Computed values

## Cd₂OTe (#122), +3% biaxial strain in the (001) plane, other dimensions held
r²SCAN results
N(E) within ~0.2 eV of E_F: 0.137 states/eV per atom
E(ε) − E(0): 16.87 meV per atom
mean biaxial stress (tension positive): 3.553 GPa

## Zr₂N (#58)
PBEsol results
N(E) within ~0.2 eV of E_F: 0.520 states/eV per atom
ħω_p (directional average): 4.009 eV
direction-averaged ρλ: 14.13 10⁻¹⁶ Ω m²

## Ti2MoZn (Fm-3m)
LDA results
N(E) within ~0.2 eV of E_F: 1.008 states/eV per atom
mean Fermi velocity ⟨v_F⟩: 2.991 10⁵ m/s

## Y₂S (#186), on the lattice of Sc2S
r²SCAN results
N(E) within ~0.2 eV of E_F: 0.545 states/eV per atom
ħω_p (directional average): 2.246 eV
basal-plane Drude plasma energy ħω_p: 2.387 eV
c-axis Drude plasma frequency: 1.935 eV
direction-averaged ρλ: 31.06 10⁻¹⁶ Ω m²
ab-plane ρ × λ: 27.44 10⁻¹⁶ Ω m²

## Sn₂Sc₂La₂N (#139), on the lattice of La2Sc2Ge2N
r²SCAN results
N(E) within ~0.2 eV of E_F: 0.757 states/eV per atom

## CdNaRb₂F₆ (#225)
r²SCAN results
remark: doubtful: the average over energy may be far from the value at the Fermi level itself, and can even change the other way
N(E) within ~0.2 eV of E_F: 0.839 states/eV per atom

## TlZnAsSe (#160)
r²SCAN results
N(E) within ~0.2 eV of E_F: 0.024 states/eV per atom

## Hf3MoC2Si2 (P3m1)
LDA results
N(E) within ~0.2 eV of E_F: 0.339 states/eV per atom

## SnInTi₆ (#187), on the lattice of Ti6InGe
WC results
N(E) within ~0.2 eV of E_F: 0.859 states/eV per atom

## ZnPd₃Al₂ (#123), on the lattice of Mg2Pd3Zn
PBEsol results
N(E) within ~0.2 eV of E_F: 0.433 states/eV per atom

## Al₄NiLaGe₂ (#166), -1% biaxial strain in the (0001) plane
HSE06 results
N(E) within ~0.2 eV of E_F: 0.169 states/eV per atom
E(ε) − E(0): 2.567 meV per atom
mean biaxial stress (tension positive): -2.147 GPa

## InCu₄Lu (#216)
HSE06 results
N(E) within ~0.2 eV of E_F: 0.088 states/eV per atom

## TiPt3 (I4/mmm)
r²SCAN results
N(E) within ~0.2 eV of E_F: 0.538 states/eV per atom
mean Fermi velocity ⟨v_F⟩: 3.654 10⁵ m/s

## Cu3AgIn (Cm), at 10 GPa
PBEsol results
N(E) within ~0.2 eV of E_F: 0.268 states/eV per atom

## InB3Sb2As2 (Amm2), -1.5% biaxial strain in the (001) plane
r2SCAN+D3(BJ)-ATM results
N(E) within ~0.2 eV of E_F: 0.175 states/eV per atom
E(ε) − E(0): 4.031 meV per atom
mean biaxial stress (tension positive): -2.406 GPa

## Ti2WIn (P4/mmm), +3% uniaxial strain along [110], other dimensions held
PBEsol results
N(E) within ~0.2 eV of E_F: 0.667 states/eV per atom
mean Fermi velocity ⟨v_F⟩: 3.260 10⁵ m/s
E(ε) − E(0): 12.16 meV per atom
stress along the uniaxial loading direction (positive for tension): 7.409 GPa